Simulation summary

r2SCAN+rVV10 predicts that iron scandium iodide (FeSc4I4) (space group Ibam) has a calculated smallest direct gap of 0.86 eV.
r2SCAN+rVV10 gives sodium hydroxide (space group Amm2) a calculated smallest direct gap of 4.07 eV.
HSE predicts that BaCu2SiS4 (space group I222) has a calculated smallest direct gap of 2.08 eV.
r2SCANh gives double perovskite Ba2CaTeO6 a calculated smallest direct gap of 5.22 eV, a bandgap calculated with spin–orbit coupling (SOC) of 5.22 eV, a volumetric mass density of 6.06 g/cm3 and an energy above the convex hull of competing phases of -95 meV atom⁻¹. In the lab, it shows a density of 6.04 g/cm³ (perovskite-type, X-ray density).
r2SCANh gives hafnium tin oxide (Hf7Sn3O20) (space group P2/c) a calculated smallest direct gap of 4.11 eV, a volumetric mass density of 8.83 g/cm3 and an energy above the convex hull of competing phases of 25 meV atom⁻¹.
HSE gives cubic CsGeI3 (space group Pm-3m) a calculated smallest direct gap of 0.71 eV. In the lab, CsGeI3 (R3m) shows a band gap of 1.6 eV.
HSE predicts that Li2SiTeO6 (space group Pnn2) has a calculated smallest direct gap of 4.88 eV.
HSEsol gives potassium copper gold chloride (K2CuAuCl6) (space group C2/m) a calculated smallest direct gap of 1.52 eV, a bandgap calculated with spin–orbit coupling (SOC) of 1.56 eV, a volumetric mass density of 3.35 g/cm3 and an energy above the convex hull of competing phases of 50 meV atom⁻¹.
r2SCAN+U gives sodium iron scandium oxide (Na2FeScO4) (space group R-3m) a calculated smallest direct gap of 2.80 eV.
HSE predicts that CuHgSeI (space group Pna2_1) has a calculated smallest direct gap of 1.58 eV.
r2SCANh predicts that Cs2HgGeO4 (space group I-4) has a calculated smallest direct gap of 2.98 eV and a volumetric mass density of 6.38 g/cm3.
HSE predicts that parakeldyshite (Na2ZrSi2O7) (space group P-1) has a calculated smallest direct gap of 6.51 eV.
PBE+U gives manganese iron oxide (MnFeO3) (space group C2) a calculated smallest direct gap of 1.12 eV.
HSE predicts that cadmium zinc telluride (CdZn3Te4) (space group Cm) has a calculated smallest direct gap of 1.88 eV, a volumetric mass density of 5.57 g/cm3 and an energy above the convex hull of competing phases of 17 meV atom⁻¹.
HSE predicts that BaMgSiS4 (space group I222) has a calculated smallest direct gap of 4.43 eV.
r2SCAN0 predicts that KCaBe3F9 (space group P-6c2) has a calculated smallest direct gap of 10.87 eV, a volumetric mass density of 2.34 g/cm3 and an energy above the convex hull of competing phases of 10 meV atom⁻¹.
PBE0 gives potassium hexafluoroiodate (space group F-43m) a calculated smallest direct gap of 6.11 eV, a volumetric mass density of 2.65 g/cm3 and an energy above the convex hull of competing phases of 88 meV atom⁻¹.
HSE gives barium strontium sulfide (BaSrS4) (space group P2/c) a calculated smallest direct gap of 2.60 eV.
HSE predicts that rubidium lutetium indium bromide (Rb2LuInBr6) (space group P2_1) has a calculated smallest direct gap of 4.23 eV.
HSE predicts that potassium metaantimonate (space group I4_132) has a calculated smallest direct gap of 4.52 eV.
HSE gives Tl2SeBr4 (space group I4/mmm) a calculated smallest direct gap of 2.58 eV.
r²SCAN gives Mg2C (space group Fm-3m) (no spin) a calculated smallest direct gap of 1.96 eV.
r2SCAN+U gives fresnoite-type Rb2V3O8 a calculated smallest direct gap of 1.73 eV.
r2SCAN+rVV10 gives iron(III) bromide (space group P6_3/mcm) a calculated smallest direct gap of 1.02 eV.
HSE gives IrSBr (space group R-3) a calculated smallest direct gap of 2.23 eV.
HSE gives erbium silver telluride (ErAgTe2) (space group P3m1) (remark: 4f levels left out) a calculated smallest direct gap of 2.49 eV.
HSE predicts that AuNbI6 (space group C2/m) has a calculated smallest direct gap of 1.05 eV.
r²SCAN predicts that CdSiP2 (space group Pmc21) has a calculated smallest direct gap of 0.88 eV. Experiment gives CdSiP2 (I-42d) a smallest direct gap of 2.65 eV (298 K).
HSE gives Ca3AsN (space group Pnma) a calculated smallest direct gap of 1.66 eV.
HSE predicts that CaAl2ThO6 (space group R32) has a calculated smallest direct gap of 6.76 eV and a volumetric mass density of 6.75 g/cm3.
GGA-PBE predicts that NaCoF3 (space group Pnma) has a calculated smallest direct gap of 0.72 eV.
r²SCAN gives cesium potassium strontium bromide (CsKSrBr4) (space group Imma) a calculated smallest direct gap of 4.77 eV.